## Hg6BeS2Se5 in No. 160
PBEsol results
Hill-averaged shear modulus G_H: 14.91 GPa
VRH-averaged elastic modulus E: 41.06 GPa
c11: 73.31 GPa
c12: 42.78 GPa
c13: 42.87 GPa
c33: 99.73 GPa